amorphous Si₃N₄ surface with 4.3 NH₂ nm⁻² and 4.3 NH nm⁻², reaction [C4H7O]H* + RuO4 → [C4H7O]ORuO2(OH)* at a full inhibitor layer of butanal (bound by butanal → C4H8O*; 0.9 per nm²), surface cell area 1.16 nm², p = 10 Pa; transition-state theory on optB88-vdW//r2SCAN+rVV10 (remark: not checked against measurements; its edge-sharing tetrahedra may be unusually reactive; one patch of a glass that a learned potential made; the slab has a lower form; with estimated vibrations); Arrhenius activation energy of the reaction from the adsorbed state at 250 °C: 0.45 eV; log10[k(250 °C)/s⁻¹] for the adsorbed precursor state reacting: 8.3; log10 of the reverse rate constant in s⁻¹ at 250 °C: -2.2; log10 γ (γ = reaction probability per collision) at 250 °C: -0.4
amorphous SiO₂ film surface with an areal OH density of 4.1/nm², reaction O-H* + SiH(NMe2)3 → O-SiH(NMe2)2* + HNMe2 (SiH(NMe2)3 = tris(dimethylamino)silane) at a full inhibitor layer of (dimethylamino)trimethylsilane (bound by SiMe3(NMe2) + H* → SiC3H9* + C2H7N; 2.8 per nm²), less one molecule per cell,, surface cell area 1.45 nm², p = 10 Pa; transition-state theory on r2SCAN+rVV10 (remark: not checked against measurements; a higher saddle may lie on the way; an unconfirmed saddle; one patch of a glass that a learned potential made; the slab has a lower form; with estimated vibrations); Arrhenius activation energy of the reaction from the adsorbed state at 250 °C: 0.93 eV; log10(ν / s⁻¹) of the reaction out of the adsorbed state at 250 °C: 11.3; log10[k(250 °C)/s⁻¹] for the adsorbed precursor state reacting: 2.3; log10 γ (γ = reaction probability per collision) at 250 °C: -10.4
bare Cu(111), reaction SiMe3(NMe2) → C5H14NSi* + H* (by C-H scission; SiMe3(NMe2) = (dimethylamino)trimethylsilane), 0.88 nm² cell, gas at 10 Pa; transition-state theory on rev-vdW-DF2//r2SCAN+rVV10 (remark: this method missed its lab check on sticking probabilities); Arrhenius activation energy of the reaction from the adsorbed state at 250 °C: 0.74 eV; log10[k(250 °C)/s⁻¹] for the adsorbed precursor state reacting: 6.0; log10 of the reverse rate constant in s⁻¹ at 250 °C: 9.7; log10 γ (γ = reaction probability per collision) at 250 °C: -6.3
clean (110) facet of W, reaction [C5H7O2]* + AlMe2(OiPr) → Me* + [C5H7O2]AlMe(OiPr)* (AlMe2(OiPr) = isopropoxodimethylaluminium) at a full inhibitor layer of acetylacetone (enol) (bound by Hacac → C5H7O2* + ½ H2; 2.7 per nm²), surface cell area 1.48 nm², p = 10 Pa; transition-state theory on rev-vdW-DF2//r2SCAN+rVV10 (remark: not checked against measurements; from a constrained structure, not a true saddle; with estimated vibrations); Arrhenius activation energy of the reaction from the adsorbed state at 250 °C: 0.90 eV; log10[k(250 °C)/s⁻¹] for the adsorbed precursor state reacting: 2.0; log10 of the reverse rate constant in s⁻¹ at 250 °C: 4.6; log10(r_fwd / s⁻¹) per site at 250 °C, reverse reaction neglected: -7.5
clean (0001) facet of Ru, reaction C5H14NSi* + NH3 → SiMe3(NMe2) + NH2* at a full inhibitor layer of (dimethylamino)trimethylsilane (bound by SiMe3(NMe2) → SiC5H14N* + ½ H2; 1.9 per nm²), surface cell area 1.57 nm², p = 10 Pa; transition-state theory on r2SCAN+rVV10 (remark: this method missed its lab check on layers' densities and losses); Arrhenius activation energy of the reaction from the adsorbed state at 250 °C: 1.39 eV; log10(ν / s⁻¹) of the reaction out of the adsorbed state at 250 °C: 13.4; log10[k(250 °C)/s⁻¹] for the adsorbed precursor state reacting: 0.0; log10 of the reverse rate constant in s⁻¹ at 250 °C: 2.5; Arrhenius-form activation energy for release of the gaseous product from the surface at 250 °C: 0.98 eV; log₁₀ of the Arrhenius prefactor for desorption of the gaseous reaction product, in s⁻¹, at 250 °C: 19.1
amorphous Al2O3 with 7.2 OH per nm², reaction [CHO2]* + Mo(CO)6 → [CHO2]Mo(CO)5* + CO at a full inhibitor layer of HCOOH (bound by HCOOH + OH* → CHO2* + H2O; 4.5 per nm²), 1.11 nm² cell, gas at 10 Pa; transition-state theory on ωB97M-V//r2SCAN+rVV10 (remark: not checked against measurements; one patch of a glass that a learned potential made; the slab has a lower form; with estimated vibrations); Arrhenius activation energy of the reaction from the adsorbed state at 250 °C: 1.35 eV; log10[k(250 °C)/s⁻¹] for the adsorbed precursor state reacting: -0.3; log10 of the reverse rate constant in s⁻¹ at 250 °C: 6.0; log10 γ (γ = reaction probability per collision) at 250 °C: -11.6
TiN (100), bare, reaction Mo(C6H6)2 → C12H11Mo* + H* (by C-H scission, on the surface's metal atoms) at a full inhibitor layer of bis(dimethylamino)dimethylsilane (bound by SiMe2(NMe2)2 → SiC4H12N* + C2H6N*; 1.1 per nm²), surface cell area 1.78 nm², p = 10 Pa; transition-state theory on r2SCAN+rVV10 (remark: not checked against measurements; from a constrained structure, not a true saddle; its electronic state is in doubt; with estimated vibrations); Arrhenius activation energy of the reaction from the adsorbed state at 250 °C: 1.81 eV; log10(ν / s⁻¹) of the reaction out of the adsorbed state at 250 °C: 12.7; log10[k(250 °C)/s⁻¹] for the adsorbed precursor state reacting: -4.7